DFT results

## one Ga atom on free-standing monolayer 1H-MoS2 with a vacancy of one Mo and three of its S neighbours (cut from the upper face)
rev-vdW-DF2 on r²SCAN+rVV10 geometries results
remark: not checked against measurements; leaving the opening costs more
through-plane migration barrier across the sheet from the deepest site: 0.52 eV

## pristine IrO2 (110) facet, surface O atom (bonded to 3 Ir; 2.4 Å below the surface's top heavy atom; one of 6 alike)
PBEsol ΔSCF on r²SCAN+rVV10 geometries results
remark: its lab check passed, but had no case like this; the thin slab distorts
binding energy Eb of the oxygen 1s level with respect to the Fermi energy after calibration to one experimental line: 530.17 eV
O 1s chemical shift referenced to the substrate's own O 1s line: -0.43 eV

## Ru(0001) with one hcp-bound O atom per four top-layer Ru atoms (2×2 periodicity), C atom (bonded to 3 H and C; one of 3 alike) of intact adsorbed NEt3, surface coverage 0.99 nm⁻²
RPBE ΔSCF on r²SCAN+rVV10 geometries results
remark: not checked against measurements; the hole is probably overscreened in this small cell
core-level C 1s binding-energy shift (relative to C bonded to 3 H and C in gaseous NEt3, after adding the adsorbate-free surface's work function): -0.20 eV

## Ni (nickel) (space group Fm-3m, cubic), F interstitial migration, path: the lowest for long-range travel
RPBE results
remark: a loosely converged saddle
migration energy: 0.50 eV

## Mo(110) surface with a 1/2 ML (2×1) oxygen overlayer in threefold sites, O atom (bonded to S, and to Mo of the surface) of intact adsorbed MeSO3H, surface coverage 0.89 nm⁻²
r²SCAN ΔSCF on r²SCAN+rVV10 geometries results
remark: not checked against measurements; at best metastable, as a reacted form is lower
core-level O 1s binding-energy shift (relative to O bonded to S in gaseous MeSO3H, after adding the adsorbate-free surface's work function): -1.13 eV
initial-state part of the O 1s shift (relative to O bonded to S in gaseous MeSO3H, after adding the adsorbate-free surface's work function): 1.46 eV
final-state (screening) part of the O 1s shift (relative to O bonded to S in gaseous MeSO3H, after adding the adsorbate-free surface's work function): -2.59 eV

## CuAu-ordered Ga0.5Al0.5As (space group P-4m2, tetragonal), Si_Ga, ordered alloy, at the chemical-potential limit that minimizes the defect formation energy, μ_Si = 0 eV and μ_Ga = -0.66 eV referenced to the elements
r²SCAN with HSE06 band edges results
remark: not checked against measurements
energy of formation for net charge +1 with the electron chemical potential at the VBM: -0.54 eV
energy of formation for net charge -1 with the electron chemical potential at the VBM: 3.28 eV
ΔHf (EF = E_VBM + Eg/2): 0.38 eV

## gaseous (2,4-dimethylpentadienyl)(ethylcyclopentadienyl)ruthenium (Ru(EtCp)(dmpd)), Ru atom (bonded to 10 C), molecule in vacuo
r²SCAN+rVV10 results
shortest Ru–C bond length: 2.15 Å
length of the longest ruthenium–carbon bond: 2.23 Å

## the 180° domain wall on (11-20) in wurtzite Al0.958B0.042N, the armchair inversion boundary, one random arrangement of 240 sites
PBEsol on r²SCAN+rVV10 geometries results
remark: not checked against measurements
domain wall energy density: 304 mJ/m²
mean barrier for sideways motion of the flat domain wall by one step: 259 mJ/m²

## amorphous In-Ga-Zn oxide (In:Ga:Zn = 1:1:2), O atom (neighbours Ga at 1.82 Å (which has 4 O), Zn at 1.90 Å (5 O), Zn at 2.03 Å (4 O), Zn at 2.22 Å (5 O)), defect-free, quenched sample 4, 1 eV broadening, energy scale calibrated to ZnO's measured peak
r²SCAN with a full core hole results
remark: such values missed their lab check; a learned potential made the glass
leading-edge position of the O K-edge XAS at σ_abs = 0.25 Mb: 532.35 eV
O K-edge XAS centroid (528–548 eV): 538.92 eV
1st peak energy in O K-XANES (of 3 peaks): 534.9 eV
hν at the 2nd of 3 O K-edge absorption maxima: 538.3 eV
energy of the 3rd of 3 absorption maxima at the oxygen K edge: 543.8 eV

## adsorbate-free Ir(111), Si atom (in H3NSi3; bonded to H and N, and to 2 Ir of the surface; one of 2 alike) of reacted trisilylamine (split into H3NSi3 (on Ir) and 6 × H (on Ir)), surface coverage 0.98 nm⁻²
r²SCAN ΔSCF on r²SCAN+rVV10 geometries results
remark: not checked against measurements; other products may be lower
Si 2p3/2 CLS (reference: Si bonded to 3 H and N in SiH3(NSi2H6) gas, WF of the adsorbate-free surface added): -1.41 eV
initial-state part of the Si 2p3/2 shift (relative to Si bonded to 3 H and N in gaseous SiH3(NSi2H6), after adding the adsorbate-free surface's work function): 1.81 eV
final-state (screening) part of the Si 2p3/2 shift (relative to Si bonded to 3 H and N in gaseous SiH3(NSi2H6), after adding the adsorbate-free surface's work function): -3.22 eV

## α-aluminium oxide (space group R-3c, rhombohedral), migration of the Y_Al–V_Al pair, path: the lowest for long-range travel, charge -3
DFT-PBEsol results
remark: not checked against measurements
migration energy: 2.35 eV

## rutile TiO2 (space group P42/mnm), interstitial H, charge 0, spin 1/2, about C1 symmetry, nucleus: Ti with 6 O at 1.88 to 2.02 Å, 2.83 Å from the atom with the most spin
DD-PBE0 on HSE06 geometries results
local spin population from Voronoi analysis: 0.160 electrons

## In2O3 (Ia-3) doped on O sites at an atomic ratio F/(F + O) = 4.17% (1.9×10²¹ cm⁻³), periodically repeated neutral dopants, lattice constants fixed at the undoped r2SCAN values, no SOC
TASK on r²SCAN geometries results
remark: not checked against measurements
ΔE_VBM (doped minus undoped, host cores aligned): -0.053 eV
remaining spectral weight at the top of the valence band: 96 %
F character at the top of the valence band: 0.1 %
CBM energy of the doped crystal relative to the pristine CBM, after alignment at the host cores: -0.186 eV
spectral weight retained by the conduction band edge: 99 %
proportion of the CBM wavefunction residing on F: 0.7 %

## gas-phase dissociative electron attachment e⁻ + AcOMe → OAc + CH3⁻, parent molecule: methyl acetate
ωB97M-V//ωB97X-D3(BJ) results
remark: not checked against measurements
thermochemical threshold at 0 K: 3.72 eV

## elemental silicon-I, Au_Si–C_Si, net charge 0, electron spin 1/2, roughly Cs local symmetry
DD-PBE0 on HSE06 geometries results
summed spin population Σρ(Au): 0.17 electrons
summed spin population Σρ(C): 0.02 electrons
summed spin population Σρ(Si): 0.82 electrons

## a free-standing (-111) film of 6 cation layers cut from monoclinic (P21/c) ZrO2, bare, doped with 1 Si for Zr per 44 Å² cell, dopants in the middle layers
one-shot HSE06 on r²SCAN+rVV10 orbitals and geometries results
remark: not checked against measurements; the k-mesh can miss a band edge
surface ionization potential on the side where the vacuum level lies higher: 7.64 eV
ionization energy (IE) on the side with the lower vacuum energy: 7.19 eV
EEA on the high-vacuum-level side of the film: 2.81 eV
electron affinity of the surface with the lower vacuum level: 2.36 eV
calculated bandgap energy (counting any surface states): 4.83 eV

## β-Ga2O3 (space group C2/m), C on O's site, charge +1, spin 1/2, on the O site with 3 Ga at a mean 1.87 Å, about Cs symmetry
hybrid DFT (HSE06) results
remark: this charge is never the stable one
summed spin population Σρ(C): 0.61 electrons
summed spin population Σρ(Ga): 0.12 electrons
summed spin population Σρ(O): 0.27 electrons

## transition state 1 of the Ge(OH)3-OGe(OH)3 + OH⁻ reaction in water (Ge–O scission, cluster model of GeO2), 3 further explicit waters, etchant at 1 mol/L, associative path; at this point: Ge-O forms and H transfer
ωB97M-V/SMD//B3LYP-D4 results
Wiberg bond index of the Ge–O bond to the leaving group: 0.69
IAO charge on the central Ge atom: 1.71 e
IAO-derived partial atomic charge on the O being displaced: -0.96 e
bond order (Wiberg) of the nascent Ge–O bond: 0.39

## freestanding ZrO2 membrane with (100) faces and 6 cation layers, derived from the monoclinic P21/c polymorph, 2×1 surface cell, no adsorbates
LDA on r²SCAN+rVV10 geometries results
remark: not checked against measurements
γ_surf (mean of both faces): 1.82 J/m2
excess energy over the monoclinic bulk crystal (space group P21/c): 523.7 meV per cation
abs(E_vac(top face) − E_vac(bottom face)): 0.00 eV

## the gas-phase dissociative electron attachment e⁻ + GaCl(NH3) → GaCl⁻ + NH3
PBE0-D3(BJ)//ωB97X-D3(BJ) results
remark: not checked against measurements
thermochemical threshold at 0 K: 0.15 eV

## gas-phase reaction AlF → Al + F
rev-vdW-DF2//PBE0-D3(BJ) results
remark: not checked against measurements
ΔH_rxn at 298 K: 690.3 kJ mol⁻¹

## dissociation of adsorbed Ta(HCl)(NH2) to adsorbed Ta(NH2) and HCl on N-terminated ε-TaN(10-11)
optB88-vdW//rev-vdW-DF2 results
remark: the same calculation in rev-vdW-DF2 missed its lab check; freeing the products takes more than this barrier; the barrier may be far too high, as the path may not begin at the reactant's lowest pose; a reactant or product has no intact minimum; further bonds break past the saddle
intrinsic activation energy of the surface step, from the adsorbed reactant: 0.27 eV

## reduced-density amorphous InGaZnO4 (ρ = 5.53 g cm⁻³), Zn atom (bonded to 4 O; 3.09 Å from the defect) at interstitial H (charge +1; as a hydroxyl; nearest metals Zn at 2.5 Å, Ga at 2.7 Å, In at 2.8 Å, Zn at 2.9 Å and Zn at 3.0 Å)
DFT (r2SCAN) results
remark: not checked against measurements; a learned potential made the glass; without the cell's charged background, about 0.2 eV higher per unit of positive charge; with the core hole its sign may differ
initial-state Zn 1s core-level binding energy shift relative to the Zn average in the defect-free film: -0.15 eV
initial-state contribution to the Zn 1s binding energy shift, referenced to the same atom with no defect present: 0.12 eV

## Al3Sc (scandium trialuminide) (space group Pm-3m, cubic), unsupported (110) film with a thickness of 1.3 nm, made, 9-atomic-layer slab, Al termination on both surfaces, 300 K, current ∥ [001]
DFT (r2SCAN) results
remark: not checked against measurements
ballistic conductance per unit width at E − EF = -0.2 eV: 10.2 G₀/nm
ballistic conductance per unit width at E − EF = -0.1 eV: 11.2 G₀/nm
ballistic conductance per unit width at E − EF = +0.1 eV: 9.47 G₀/nm
ballistic conductance per unit width at E − EF = +0.2 eV: 8.50 G₀/nm